Simulation summary

[DFT-r2SCAN] Ga vacancy with added H near the interface of amorphous SiO2 on amorphous InGaZnO4 (model 2), 2.4 Å into the amorphous InGaZnO4 from interface 1 (remark: one site in one model; includes a wider rearrangement of the stack; not checked against measurements): Eb(H) referenced to H interstitial 5.0 Å inside a-InGaZnO4, bound > 0, EF = EV of a-InGaZnO4 = 0.42 eV